Simulation summary

Within LDA, HgMnSeTe (space group P3m1) is found to have a calculated band gap of 0.00 eV.
Within rMS-RPBEl, Cd2Al2Se3Te2 (space group P-3m1) (-1.5% biaxial strain in the (0001) plane) is found to have a calculated band gap of 1.12 eV.
Within GW (G₀W₀@HSE06), HfTeSe4 (space group C2/m) is found to have a calculated band gap of 1.15 eV.
delafossite YCuO₂ (space group #166) was studied in WC, where its calculated band gap equals 2.60 eV. Experimentally, YCuO2 (phase not stated) has an optical gap of 3.5 eV.
Within PBEsol, sanmartinite (zinc tungsten oxide) (+2% equibiaxial strain in (010)) is found to have a calculated band gap of 2.87 eV.
tellurium (space group #221) was studied in vdW-DF3-opt1, where its calculated band gap equals 0.00 eV. Measurements on Te (trigonal) find a band gap of 0.33 eV (thermal gap).
Ag₃Mn₃VSe₈ (space group #166) was studied in HSE06, where its calculated band gap equals 0.00 eV.
InGa₄As₃Bi₂ (space group #160) was studied in LDA, where its calculated band gap equals 0.00 eV.
Ac₂OH₄ (space group #166) was studied in mBJ, where its calculated band gap equals 3.86 eV.
RbKPb₂As₂ (space group #156) was studied in HSE06, where its calculated band gap equals 0.62 eV.
ZnCdHg3S2Te3 (space group Pm) was studied in r2SCANh, where its calculated band gap equals 0.21 eV.
AlGaS₂ (space group #8) was studied in LDA, where its calculated band gap equals 1.56 eV.
Within DD-PBE0, ScAg3As2O8 (space group C2/m) (+1.6% biaxial strain in the (100) plane) is found to have a calculated band gap of 3.13 eV.
RhPt₇ (space group #225) was studied in GAM, where its calculated band gap equals 0.00 eV.
Within HISS, Ni₃Ga (space group #139) (under uniaxial strain of +1.5% in the [110] direction) is found to have a calculated band gap of 0.00 eV. Experimentally, unstrained Ni3Ga (Cu3Au type, Pm-3m) has a band gap of 0 eV (a metal, no gap).
AuNi2In2 (space group I4mm) was studied in PBEsol+DMFT, where its calculated band gap equals 0.00 eV.